Simulation summary

[DFT-PBEsol] rhombohedral PbCaLi2Cl6 in R3, +3% uniaxial strain along [0001] (remark: doubtful): hole conductivity effective mass (directional harmonic mean) = 2.365 m_e
[SCAN] trigonal NaGeBiTe3 in P3m1, +1% uniaxial strain along [0001]: hole conductivity effective mass (directional harmonic mean) = 0.438 m_e
[DFT-PBEsol] orthorhombic Hg2MgTe3 in Cmc21: hole conductivity effective mass (directional harmonic mean) = 0.106 m_e
[DFT-PBEsol] tetragonal ZnCs2GeSe4 in P4/nbm: hole conductivity effective mass (directional harmonic mean) = 0.615 m_e
[DFT-PBEsol] HgSiCl6 in R-3: hole conductivity effective mass (directional harmonic mean) = 1.341 m_e
[DFT-r2SCAN] trigonal Zn4Mg3CdSe8 in P3m1: hole conductivity effective mass (directional harmonic mean) = 0.508 m_e
[LAK] monoclinic Ta2ScLuO8 in P2, +0.75% biaxial strain in the (100) plane: hole conductivity effective mass (directional harmonic mean) = 2.282 m_e
[DFT-PBEsol] CdSnCl6 in R-3 (remark: doubtful): hole conductivity effective mass (directional harmonic mean) = 2.055 m_e